| formula | space group | functional | remark | result |
|---|---|---|---|---|
| YSc2AlN4 | #160 | r2SCAN | - | hole eff. mass (directional harmonic avg.) 0.427 m₀ |
| Sb3ScSe2S2Te2 | #8 | r2SCAN+D3(BJ)+SOC | - | hole eff. mass (directional harmonic avg.) 0.663 m₀ |
| Sc2AlGaN4 | #160 | LDA | - | hole eff. mass (directional harmonic avg.) 0.692 m₀ |
| Sr6AsP3 | #8 | r2SCAN | doubtful: it relaxed to a cell whose proportions differ from the given one's by over 8% | hole eff. mass (directional harmonic avg.) 0.655 m₀; frequency of the highest optical mode at Γ in the computed cell 246.3 cm-1; formation energy referenced to the P-3m1 phases of Sr3P2 and Sr3As2 1.285 meV/atom |